DFT results

- Na [Im-3m, no. 229], Cd_Na, on 1 of 32 sublattice sites: DFT (PBEsol) lattice constant a 4.136 Å, average of the 8 shortest interatomic distances from the doping site 3.361 Å, volumetric strain based on volume per atom -2.575 %
- RbLiWO4 [I-4, no. 82]: hybrid DFT (HSE06) lattice constant a 5.794 Å, cell length c 8.019 Å, crystal density 4.198 g/cm^3, mean NN distance 1.967 Å, min. internuclear distance 1.771 Å
- La4ZnAl2 [R-3m, no. 166]: DFT (r2SCAN) lattice constant a 5.342 Å, cell length c 25.89 Å, crystal density 5.255 g/cm^3, mean NN distance 3.239 Å, min. internuclear distance 3.230 Å
- Cd3Zn2S2Se3 [R3m, no. 160], Te_S (next to 3 Cd and 1 Zn), 12.5% Te doping: DFT (r2SCAN) lattice constant a 4.139 Å, cell length c 51.36 Å, average of the 4 shortest interatomic distances from the doping site 2.698 Å, volumetric strain based on volume per atom 1.834 %